Computed values

formula; case; functional; remark; initial mean ICOHP of intact Ru–Ru backbonds, surface Ru later bonded to 1 added O [eV]; ICOHP_avg,after of retained Ru–Ru back bonds for surface Ru coordinated by 1 added O [eV]
initially bare Ru(10-10), after adsorbing 1.1 O per nm²; 0.92 nm² cell; r2SCAN+rVV10; "from a provisional projection; its electronic state is in doubt; r2SCAN+rVV10's magnetism here may be an artefact"; -1.61; -1.45